Calculated properties

Task: estimate the r2SCAN-D4/SMD//B3LYP-D4 with 12 explicit outer waters result for the reaction [GeF2(OH)4]²⁻ + HF ⇌ [GeF3(OH)3]²⁻ + H2O in aqueous solution (remark: not checked against measurements, and ωB97M-V/SMD's mean absolute error on binding constants is 1.8 log units).
Answer: log10 equilibrium constant (25 °C) 5.9

Task: estimate the ωB97M-V without VV10//ωB97X-D3(BJ) result for gaseous AlMe2 (name: dimethylaluminium).
Answer: molecular dipole moment 0.24 D

Q: What does PBEsol give for the band of the O-H stretch of OH bonded to two Al (the lower in wavenumber of 2 such; one mode per cell) at the reacting site before the step O-H* + SiH2Cl2 → O-SiH2Cl* + HCl on hydroxylated α-Al2O3(0001) (15.3 bridging OH/nm²) (1.4 nm² supercell) (remark: not checked against measurements; rough, from few k-points)?
A: The total in-plane IR intensity per cell (both components added) is 27 km/mol.

Task: estimate the r2SCAN+rVV10//rev-vdW-DF2 result for the reaction CH3NH* → CH2NH* + H* on Si-terminated tetragonal MoSi2(112) (remark: the same calculation in rev-vdW-DF2 missed its lab check).
Answer: activation energy from the adsorbed reactant 1.29 eV

Task: estimate the LAK on r2SCAN geometries result for an In atom (neighbours O at 2.04, 2.04, 2.13, 2.15 and 2.59 Å; nearest metal In at 3.12 Å; 3.61 Å from the defect) at an O vacancy holding one H (charge 0; as H on metal; the missing O was bonded to 2 In and 1 Zn; nearest metals Zn at 1.8 Å, In at 2.1 Å, In at 2.4 Å, Zn at 2.9 Å and Ga at 3.6 Å) in amorphous 2:1:2 indium-gallium-zinc oxide (remark: not checked against measurements; a learned potential made the glass; the isotropic part lacks core polarization; this form is never the stable one in HSE06).
Answer: ¹¹⁵In isotropic hyperfine coupling constant -29.8 MHz, smallest-magnitude principal value of the ¹¹⁵In hyperfine tensor -28.4 MHz, ¹¹⁵In hyperfine interaction along the principal axis of second-strongest coupling -30.1 MHz and ¹¹⁵In HFCC (largest-magnitude principal component) -30.8 MHz

Task: estimate the rev-vdW-DF2 with HSE06 band edges result for As on Se's site in Zn4SeS3 (P-43m) (an ordered alloy, with the pure elements as reservoirs) (remark: not checked against measurements).
Answer: defect formation energy at mid-gap 1.77 eV and lowest-formation-energy charge state at midgap -1 e

Task: estimate the transition-state theory on rev-vdW-DF2//r2SCAN+rVV10 result for bis(ethylcyclopentadienyl)ruthenium adsorbed on a full inhibitor layer of hexamethyldisilazane (bound by SiMe3(NHSiMe3) + H* → SiC3H9* + SiC3H11N; 2.8 per nm²), less one molecule per cell, on amorphous SiO2 with 4.1 OH per nm² (1.45 nm² cell, gas at 10 Pa) (remark: not checked against measurements; one patch of a glass that a learned potential made; the slab has a lower form; with estimated vibrations).
Answer: log10(equilibrium coverage) of the molecularly adsorbed species at 250 °C, as a fraction of sites and with reactions neglected -8.8

Q: What does r2SCAN give for an O atom (bonded to 1 In, 2 Ga and 1 Zn; 3.86 Å from the defect) at an O vacancy (charge +2; the missing O was bonded to 1 In, 1 Ga and 1 Zn; nearest metals Ga at 2.1 Å, Zn at 2.1 Å, In at 2.5 Å, Ga at 3.0 Å and Zn at 3.4 Å) in amorphous InGaZnO4 (remark: not checked against measurements; a learned potential made the glass; without the cell's charged background, about 0.2 eV higher per unit of positive charge; with the core hole its sign may differ)?
A: The initial-state contribution to the O 1s binding energy shift from the average over O atoms in the defect-free film is 0.10 eV and the initial-state O 1s core-level shift (CLS) from the same atom's binding energy in the pristine structure is 0.20 eV.

Task: estimate the r2SCAN+rVV10 result for a single silver adatom on a bare GaN(10-10) surface (unreacted with the surface) (remark: this method missed its lab check).
Answer: energy released on adsorbing a free atom from vacuum (positive if exothermic) 1.70 eV

Q: What does ωB97M-V//PBE0-D3(BJ) give for the gas-phase reaction Mn(CO)5 → Mn(CO)4 + CO (remark: this method missed its lab check; a ground state's spin is unsure)?
A: The bond-breaking enthalpy at 298 K is 168.4 kJ/mol, the reaction Gibbs free energy at 298 K and 1 bar is 120 kJ/mol, the reaction Gibbs free energy at 500 K and 1 bar is 86 kJ/mol and the reaction Gibbs free energy at 700 K and 1 bar is 53 kJ/mol.

Task: estimate the PBEsol ΔSCF on r2SCAN geometries result for Si on As's site next to a vacancy of Ga in zinc-blende GaAs (F-43m) (charge -2, atom: As with 3 Ga at 2.42 to 2.45 Å, 2.2 Å from the defect) (remark: such values missed their lab check; one k-point can split like atoms by about 0.3 eV).
Answer: As 3d binding energy shift with respect to the pristine bulk -1.00 eV

Q: What does PBEsol give for polar o-HfO2 with 6.25% of the cations replaced by Ti ((111) film with εxx = εyy = +2% in the film plane, one quasirandom Hf30Ti2O64 supercell, monodomain, index 1 for the long axis, index 3 for the polarization direction relative to fluorite) (remark: not checked against measurements)?
A: The 33 component of the piezoelectric stress tensor e is -1.81 C m⁻², the 31 component of the piezoelectric stress tensor e is -3.44 C m⁻², the 32 component of the piezoelectric stress tensor e is -2.14 C m⁻², the 15 component of the piezoelectric stress tensor e is -0.69 C m⁻² and the 24 component of the piezoelectric stress tensor e is 0.58 C m⁻².